Simulation summary

Q: What does transition-state theory on ωB97M-V//r²SCAN+rVV10 give for the reaction CH3O3S* + H2O → MeSO3H + OH* at a full inhibitor layer of methanesulfonic acid (bound by MeSO3H + NH2* → CH3SO3* + NH3; 3.4 per nm²) on amorphous Si<sub>3</sub>N<sub>4</sub>, surface groups: 4.3 NH<sub>2</sub>/nm² + 4.3 NH/nm² (at a gas pressure of 10 Pa, in a 1.16 nm² simulation cell) (remark: r2SCAN+rVV10 missed its lab check on layers' densities and losses; its edge-sharing tetrahedra may be unusually reactive; one patch of a glass that a learned potential made; the loss may only thin the layer; the slab has a lower form)?
A: The log₁₀ of the net reaction rate per surface site (s⁻¹) at 150 °C, side reactions ignored is -13.4, the log₁₀ of the net reaction rate per surface site (s⁻¹) at 250 °C, side reactions ignored is -10.8, the log₁₀ of the net reaction rate per surface site (s⁻¹) at 350 °C, side reactions ignored is -8.9 and the log₁₀ of the net reaction rate per surface site (s⁻¹) at 450 °C, side reactions ignored is -7.6.